Computed values

RPBE ΔSCF on r2SCAN+rVV10 geometries run on adsorbate-free Cu (111) facet, Zr atom (bonded to 4 Cl, and to 5 Cu of the surface) of intact adsorbed ZrCl4, coverage = 1.14/nm2 (remark: its lab check passed, but had no case like this; its calibration, in a metal, may not carry over; less sure for a transition metal in a compound) finished: Zr 3d5/2 binding energy (referenced to the Fermi level, calibrated to one measured line) = 180.43 eV
rev-vdW-DF2 on r2SCAN+rVV10 geometries run on organosilicate glass (SiCOH) with one methyl group to three Si (modelled as Si30C10O55H30), one CH4 molecule, at one cell's lowest site, centred 3.06 Å from the nearest atom of the undisturbed glass, closest contact H to H 2.83 Å (remark: not checked against measurements; the glass is a bond-switching model) finished: gas insertion energy E_ins (w.r.t. the free gas, negative for binding) = -0.31 eV
r2SCAN+rVV10 run on Al-substituted rutile TiO2 with interstitial hydrogen (8-f.u. supercell, 1 Al_Ti, 1 H_i), lowest-energy configuration found, (110) film under -2% biaxial strain, space group P1 (remark: not checked against measurements) finished: strain energy referenced to the fully relaxed, stress-free cell = 42.7 meV per formula unit, ½(σ_11 + σ_22) in the film plane (positive when tensile) = -11.5 GPa
HSE06 on r2SCAN geometries run on indium zinc oxide (amorphous, 1 In per 5 Zn), In atom (bonded to 5 O; to 6 O without the defect; 2.58 Å from the defect) at an O vacancy (charge +2; the missing O was bonded to 3 In and 2 Zn; nearest metals In at 2.5 Å, In at 2.5 Å, Zn at 2.5 Å, In at 2.6 Å and Zn at 2.7 Å) (remark: such values missed their lab check, which had only other elements; a learned potential made the glass) finished: ¹¹⁵In quadrupolar coupling constant C_Q = 159 MHz
DFT (LDA) run on polar orthorhombic HfO2 (space group 29) with cation-site Ca at 3.12% and compensating O vacancies on 1.56% of the O sublattice, (001) film, +3% epitaxial strain, one Hf31CaO63 SQS supercell (remark: not checked against measurements) finished: lattice parameter a = 5.341 Å, lattice parameter b = 5.130 Å, c lattice parameter = 4.925 Å
hybrid DFT (HSE06) run on cubic In2O3, substitutional Mg on the In site, In(C2) site, q = +1 finished: magnesium–oxygen distance for the 2 closest oxygen neighbors = 2.05 Å, radial force constant k_r between Mg and each of its 2 nearest O neighbours = 3.0 eV/Å², distance from Mg to each of its 3rd to 4th closest O neighbors = 2.09 Å, spring constant for stretching between magnesium and the 3rd to 4th closest oxygen atoms = 2.7 eV/Å², interatomic distance r between Mg and its 5th–6th closest O atoms = 2.13 Å, Mg–O stretching force constant for the 5th to 6th nearest O atoms = 1.0 eV/Å²
harmonic transition-state theory on rev-vdW-DF2 run on cleavage of hydrogen from surface-bound CH3NCNCH3, with CH3NCNCH2 and H both staying adsorbed, on CoSi2(111) terminated by silicon (remark: this method missed its lab check on barriers) finished: log10 of the forward rate coefficient in s⁻¹ at 200 °C = -2.2, log10 of the forward rate coefficient in s⁻¹ at 300 °C = 0.5, log10 of the forward rate coefficient in s⁻¹ at 400 °C = 2.3, log10 of the reverse rate coefficient in s⁻¹ per surface site at 300 °C, for unit coverages of the reacting species = 7.1, log10 of the reactive sticking probability at 300 °C = 0.0
rev-vdW-DF2 run on cyclo[CH(O)CH2CH2CHCHCH2CH2CH] adsorbed on Ir(211) (remark: this method missed its lab check) finished: formation energy (gas-phase references: H2O, CH4, H2) = 5.63 eV
r2SCAN+rVV10 run on Si36O75H6 model of amorphous SiO2 with a 1:6 OH-to-Si ratio, one triplet O2 molecule, at one cell's bottleneck, in a ring of 7 Si and 7 O atoms, centred 2.12 Å from the nearest atom of the undisturbed glass, closest contact O to H 2.20 Å, at the transition state (remark: the glass is a bond-switching model; the search can miss sites where the gas takes an electron or reacts) finished: rigid-host harmonic ω_max of the guest = 1590 cm^-1, 2nd highest harmonic frequency of the guest (host atoms fixed) = 300 cm^-1, 3rd highest harmonic frequency of the guest (host atoms fixed) = 270 cm^-1, 4th largest harmonic wavenumber of the guest species with the host immobilized = 230 cm^-1, 5th largest harmonic wavenumber of the guest species with the host immobilized = 130 cm^-1
rev-vdW-DF2 run on MgCp2 adsorbed on Ru(0001), with a full layer of H in fcc hollows, undissociated, 0.99 molecules/nm² (remark: not checked against measurements) finished: E_slab+ads − E_slab − E_ads,free = -0.51 eV
HSE06 on r2SCAN geometries run on indium gallium oxide (amorphous, 1 In per 2 Ga), Ga atom (neighbours O at 1.83, 1.93, 1.93 and 2.34 Å; H at 1.53 Å; nearest metal Ga at 3.00 Å; 1.53 Å from the defect) at an O vacancy holding one H (charge -1; as H on metal; the missing O was bonded to 1 In and 3 Ga; nearest metals In at 2.0 Å, Ga at 2.1 Å, Ga at 2.2 Å, Ga at 2.4 Å and Ga at 3.2 Å) (remark: such values missed their lab check; a learned potential made the glass; metals trap two of the electrons, and in HSE06 such forms are almost never as stable as charge +1) finished: C_Q(⁷¹Ga) = -36.8 MHz, EFG asymmetry parameter η = 0.25
r2SCAN ΔSCF run on amorphous-phase InGaZnO4, Ga atom (neighbours O at 1.80, 1.86 and 1.98 Å; H at 1.55 Å; nearest metal Zn at 2.77 Å; 1.55 Å from the defect) at an O vacancy holding one H (charge -1; as H on metal; the missing O was bonded to 2 Ga and 1 Zn; nearest metals Ga at 1.6 Å, Zn at 1.6 Å, Ga at 1.9 Å, Zn at 3.6 Å and Ga at 3.8 Å) (remark: not checked against measurements; a learned potential made the glass; metals trap two of the electrons, and in HSE06 such forms are almost never as stable as charge +1; includes a lasting rearrangement of the glass; without the cell's charged background, about 0.2 eV higher per unit of positive charge) finished: Ga 2p chemical shift in binding energy, referenced to the average of all Ga sites in the defect-free film = -0.26 eV